Simulation summary

- single Na atom on freestanding 1H-MoS2 monolayer with two adjacent S column vacancies (four S atoms missing), where it lands: r2SCAN+rVV10 shortest Na-S distance 3.08 Å